| crystal | space group | case | method | calculated electronic band gap [eV] |
|---|---|---|---|---|
| Ti₃Rh | No. 223 | on the lattice of Ti3Au | HSE06 | 0.00 |
| CdAl₂ | No. 225 | - | LAK | 0.00 |
| BaSr2InO | P4/mmm | - | SOGGA | 0.00 |
| Bi4Al3GaO12 | P-1 | on the lattice of Y4Al3GaO12 | r2SCAN | 3.15 |